Formula; Symmetry; System; Theory; Remark; Result
AsCu2GaSe4; #121; -; DFT (PBEsol); without LO-TO splitting; highest zone-center phonon frequency 230 cm⁻¹
Au2Ti; #139; Ni on the Au site, 1 of 18 replaced; r2SCAN+rVV10; -; "density of states within about 0.4 eV of the Fermi level 0.523 states/eV per atom; spin polarisation near the Fermi level 39.28 %; net spin moment of the cell 3.805 μB; largest spin moment on one atom 0.446 μB"
Co2Pu; #227; Ru on the Co site, 1 of 16 replaced; DFT (PBEsol); doubtful; "lattice constant a 6.952 Å; mean distance from the doped site to its 6 nearest neighbours 2.529 Å; change in volume per atom 1.293 %"
AuBr7Cs2; #139; -; BLYP; doubtful: it includes the strain energy of another functional's geometry; formation energy -1.02 eV per atom
LaFeO3; R-3c; (11-20) surface, 5.4 Å film; HSE06 hybrid DFT; doubtful; ionization potential 4.89 eV
beta2-F6Na2Th; -; neutral Na vacancy defect, cell size N_atoms = 27; r2SCAN meta-GGA; -; "mean outward shift of the defect site's first shell of neighbours 0.073 Å; largest shift of a host atom 0.340 Å"
Al3Ga2P5; #8; -; HSE06 hybrid DFT; -; calculated band gap 2.28 eV
La2NiY; #99; Pt on the Ni site, 1 of 8 replaced; BEEF-vdW; doubtful: it includes the strain energy of another functional's geometry; substitution energy -1.54 eV
Zr2Ta3Fe; R-3m; -; r2SCAN meta-GGA; -; density of states within about 0.4 eV of the Fermi level 0.774 states/eV per atom
In3PSb2; #156; Se on the P site (site 2 of 2), 1 of 6 replaced; MACE-MPA-0 (machine-learned potential); -; substitution energy -0.58 eV
CoIr4; #166; (10-11) surface plane, 9.3 Å thick film; r2SCAN meta-GGA; -; net magnetic moment 0.47 μB per atom
InGaZnO4 (IGZO); #160; Si on the O site (next to 3 Ga), 1 of 28 replaced; DFT (PBEsol); -; substitution energy 6.18 eV
Bi3Ca5O12; #189; neutral Ca vacancy defect (9-fold site), cell size N_atoms = 40; r2SCAN meta-GGA; -; density of states within about 0.4 eV of the Fermi level 0.004 states/eV per atom
Nb (niobium); -; (001)-oriented film, approximately 14 Å thick, with Ti on the outermost Nb sites; rMS-RPBEl; -; "density of states within about 0.2 eV of the Fermi level 1.034 states/eV per atom; spin polarisation near the Fermi level 10.89 %; largest spin moment on one atom 1.039 μB"
InIr4Se8; #119; Pt on the Ir site, 1 of 8 replaced; DFT (PBEsol); -; density of states within about 0.4 eV of the Fermi level 0.435 states/eV per atom
Sr2MgIn7; P-4m2; neutral Sr-on-Mg antisite, 40-atom cell; HSE06 hybrid DFT; -; density of states within about 0.4 eV of the Fermi level 0.269 states/eV per atom
Ir6RhV; #123; Fe on the Ir site (next to 8 Ir and 4 Rh), 1 of 24 replaced; vdW-DF2; doubtful: it includes the strain energy of another functional's geometry; substitution energy -0.26 eV
Hf4Mg3N8Zn; #5; -; HSE06 hybrid DFT; -; "mean distance from Zn to its 4 nearest neighbours 2.108 Å; mean distance from Mg to its 4 nearest neighbours 2.115 Å"
NaCoF3; Pnma; (001) surface, 10.7 Å film; HISS; not the ground state; calculated band gap 5.95 eV
O6PbRuTe; #149; neutral Li at an interstitial site, supercell size: 27 atoms, reference: pure elements; HSE06 hybrid DFT; doubtful: it includes the strain energy of another functional's geometry; formation energy -1.87 eV
CsKNa2Te2; #11; -; r2SCAN meta-GGA; -; mean electron effective mass 0.25 electron masses
BCo6Sn2; #225; -; BEEF-vdW; -; formation energy -0.04 eV per atom
Rb2CrF6; Fm-3m; -; optB88-vdW; -; "density of states within about 0.4 eV of the Fermi level 0.464 states/eV per atom; spin polarisation near the Fermi level 100 %; largest spin moment on one atom 1.813 μB"
CuCrS2 (copper chromium disulfide); #160; (11-20) surface plane, 3.5 Å thick film; SCAN; -; work function 5.08 eV